DFT results

r²SCAN-D4//ωB97X-D3(BJ) gives the product complex of the gas-phase abstraction Ir(Me-amd)(CO)2 + O → Ir(CH3NC(CH3)NCH2)(CO)2 + OH (triplet; Me-amd: N,N'-dimethylacetamidinate) (remark: not checked against measurements) an enthalpy at 298 K relative to the separated reactants of -222.8 kJ/mol.

PBEsol + harmonic transition-state theory on rescaled r²SCAN geometries and vibrations gives B migration by the interstitial mechanism in NbAl3 (I4/mmm) (in the fastest direction, nearly isotropic, under 1 bar each of B2H6 and H2, as if the solution stayed dilute and no compound formed) (remark: not checked against measurements) a log10 of the permeability in atoms/(m s) (100 °C) of -21.4, a log10 of the permeability in atoms/(m s) (400 °C) of 0.5 and a log10 of the permeability in atoms/(m s) (800 °C) of 10.8.